Computed values

## CuPdIrTi(110) slab in F-43m, cubic, slab thickness = 8.5 Å
HSE12s results
remark: doubtful: the cells may differ in a second way, such as a distortion that only some of them made, so their differences needn't come from the stated change
work function φ: 4.4 eV

## CoPt2Ni in R-3m, (10-10) surface, 7.7 Å film
DFT (r2SCAN) results
work function φ: 5.0 eV

## SnGaPt4(101) slab in P4/mmm, tetragonal, slab thickness = 13.7 Å
r2SCAN+SOC results
work function φ: 4.6 eV

## AlMo4Nb5(101) slab in P4/mmm, tetragonal, slab thickness = 9.5 Å
r2SCAN+SOC results
work function φ: 3.7 eV

## Ni2CoMo(100) slab in I4/mmm, tetragonal, slab thickness = 7.0 Å
DFT (PBEsol) results
work function φ: 4.9 eV

## Cu3Pd, (100) film, approximately 7 Å thick, with Zn on the outermost Cu sites
DFT (LDA) results
work function φ: 4.7 eV

## In2CuLa, (001) film, ~11 Å thick, indexed on the ordered crystal's axes, outermost In replaced by Cd
HLE17 results
work function φ: 4.2 eV

## Sn2In2AuSb(11-20) slab in R-3m, rhombohedral, slab thickness = 10.8 Å
HSEsol results
work function φ: 4.3 eV

## MgHf4In5 in P4/mmm, (101) surface, 12.2 Å film
DFT (r2SCAN) results
work function φ: 3.7 eV

## Ir3Ni in P4/mmm, (110) surface, 3.8 Å film
DFT (r2SCAN) results
work function φ: 5.6 eV

## V7Sn in I4/mmm, (100) surface, 8.5 Å film
DFT (PBEsol) results
work function φ: 4.6 eV

## BiPd2(110) slab in Cmc21, orthorhombic, slab thickness = 10.1 Å
r2SCAN+SOC results
work function φ: 4.3 eV

## NiNbAs(001) slab in Pnma, orthorhombic, slab thickness = 3.6 Å
DFT (PBEsol) results
work function φ: 4.0 eV

## Sc3SbSe2(010) slab in C2/c, monoclinic, slab thickness = 17.6 Å
DFT (PBEsol) results
work function φ: 3.8 eV

## CuPdCa3, (010) film, ~8 Å thick, indexed on the ordered crystal's axes, outermost Ca replaced by La
HSE03 results
work function φ: 2.8 eV

## InPd4Y5(110) slab in P4/mmm, tetragonal, slab thickness = 7.4 Å
hybrid DFT (HSE06) results
work function φ: 3.3 eV

## HfIr5Al4 in P4/mmm, (110) surface, 8.4 Å film
hybrid DFT (HSE06) results
work function φ: 4.9 eV

## Ru3Ir2NiAl2, (110) film, about 8 Å thick (on the ordered crystal's own axes), with Ga for the outermost Al
DFT (r2SCAN) results
work function φ: 5.1 eV

## TiSi, (010) film, ca. 8 Å thick
DFT (PBEsol) results
work function φ: 3.7 eV

## BiSnPt2(11-20) slab in P-6m2, hexagonal, slab thickness = 4.2 Å
AM05 results
remark: doubtful
work function φ: 3.9 eV

## Pd2AsTe, (11-20) film, ca. 8 Å thick
TM results
work function φ: 4.8 eV

## Sc4GeS3, (100) film, ca. 8 Å thick
DFT (PBEsol) results
work function φ: 3.4 eV

## SnAuPdSb, (11-20) film, approximately 8 Å thick, with Si on the outermost Sn sites
DFT (r2SCAN) results
work function φ: 4.7 eV

## NiTa8(110) slab in I4/mmm, tetragonal, slab thickness = 13.5 Å
BEEF-vdW results
work function φ: 5.0 eV